AlInSe₃ monolayer, α-In₂Se₃ structure, selenium-aluminum-selenium-indium-selenium from the bottom (energy zero: polar form, fourfold metal down, structure: polarization reversed, lattice relaxed for this structure) was studied in DFT (LDA) (remark: not checked against measurements), where its ΔE relative to the polar phase equals -2.01 meV per 5-atom cell.

Within DFT-PBEsol, an α-In2Se3-type monolayer of In2S3 (at +4% biaxial strain, in a form with one metal between sixfold and fourfold, on the polar form's lattice) (remark: not checked against measurements) is found to have a ΔE relative to the polar phase of 76.95 meV per 5-atom cell.

an α-In₂Se₃-structured Al₂Se₃ single layer (octahedrally coordinated cations with a centred middle anion (AbCaB), lattice of the polar phase) was studied in DFT (LDA) (remark: not checked against measurements), where its ΔE relative to the polar phase equals 114.41 meV per 5-atom cell.

Within DFT-PBEsol, Ga₂S₂Se quintuple layer of α-In₂Se₃ type (Se-Ga-S-Ga-S from the top) (AbCaB phase, octahedral–octahedral, middle anion central, in-plane lattice held at the polar value, zero at the polar form with the fourfold cation beneath) (remark: not checked against measurements) is found to have a ΔE relative to the polar phase of 430.36 meV per 5-atom cell.

Al₂S₂Se quintuple layer of α-In₂Se₃ type (Se-Al-S-Al-S from the top) (AbCaB phase, octahedral–octahedral, middle anion central, in-plane lattice held at the polar value, zero at the polar form with the fourfold cation beneath) was studied in DFT-r2SCAN (remark: not checked against measurements), where its ΔE relative to the polar phase equals 422.68 meV per 5-atom cell.

an α-In2Se3-type monolayer of In2Te3 (in a form with sixfold metals and the middle anion centred (AbCaB), on its own relaxed lattice) was studied in r2SCAN+rVV10 (remark: not checked against measurements), where its ΔE relative to the polar phase equals 145.72 meV per 5-atom cell.

a monolayer of Al₂SSe₂ adopting the α-In₂Se₃ structure, layer sequence Se–Al–S–Al–Se from top to bottom (in a form that is polar, but stacked as AbBaC, on the polar form's lattice) was studied in DFT-r2SCAN (remark: not checked against measurements), where its ΔE relative to the polar phase equals 7.68 meV per 5-atom cell.

an AlGaSSe₂ monolayer of the α-In₂Se₃ structure type, stacked Se-Al-S-Ga-Se upward from the bottom (polarization-flipped form with the fourfold metal on top, at the lattice of the polar form with the fourfold metal at the bottom) was studied in DFT (LDA) (remark: not checked against measurements), where its ΔE relative to the polar phase equals -386.50 meV per 5-atom cell and its out-of-plane electrostatic potential difference Δφ, vacuum above minus below equals 1.872 V.

an α-In2Se3-type monolayer of In2Se2Te (Se-In-Te-In-Se from the bottom) (in a form with sixfold metals and the middle anion off-centre, on the polar form's lattice) was studied in DFT-PBEsol (remark: not checked against measurements; rough, as the gap is nearly or fully closed; the gap closes away from the polar form, so it's sensitive to the k-mesh), where its ΔE relative to the polar phase equals -81.42 meV per 5-atom cell.

Within DFT-PBEsol, a monolayer of Ga₂Se₂Te adopting the α-In₂Se₃ structure, layer sequence Se–Ga–Te–Ga–Se from top to bottom (in a form that is polar, but stacked as AbBaC, on its own relaxed lattice) (remark: not checked against measurements; rough, as the gap is nearly or fully closed; the gap closes away from the polar form, so it's sensitive to the k-mesh; the polar form is unstable) is found to have a ΔE relative to the polar phase of -1.26 meV per 5-atom cell.

Within DFT-PBEsol, a single quintuple layer of Ga₂SeTe₂ in the α-In₂Se₃ type with Se-Ga-Te-Ga-Te atomic sheets from the bottom (polar AbBaC stacking held at the lattice of the polar form, whose tetrahedral metal is at the bottom) (remark: not checked against measurements; rough, as the gap is nearly or fully closed; the gap closes away from the polar form, so it's sensitive to the k-mesh) is found to have a ΔE relative to the polar phase of 3.96 meV per 5-atom cell.

Within r2SCAN+rVV10, an α-In₂Se₃-structured In₂O₃ single layer (lowest form kept from a search in a 1×1 cell, on the polar form's lattice, space group P-3m1) (remark: not checked against measurements; the polar form has no barrier to reversal; only roughly relaxed, and may have returned to the polar or another known form) is found to have a ΔE relative to the polar phase of -364.00 meV per 5-atom cell, an absolute value of the vacuum-level step across it of 0.01 V and a vertical centre-to-centre distance between the highest and lowest atoms of 4.38 angstrom.